Crystal	System	Functional	Remark	Change in work function on coating [eV]
clean Mo(110)	ordered monolayer of the thiol C12H10S (R-SH → RS* + ½ H2, R = biphenyl-4-yl), surface density 3.58 molecules per nm², 1 in each cell	BEEF-vdW on rev-vdW-DF2 geometries	this kind of calculation missed its lab check; such changes were mostly too negative	-1.06